First-principles data

Crystal, Symmetry, Method, Formation energy from the elements [eV/atom]
Mg2CaP2, "P-3m1, No. 164", DFT (r2SCAN), -1.15
Ga2Ni2CoGe, "Amm2, No. 38", DFT-PBEsol, -0.39
rhombohedral lead metaniobate, "R3m, No. 160", r2SCANh, -2.61
NaAg7Ta8O24, R3, DFT (r2SCAN), -2.29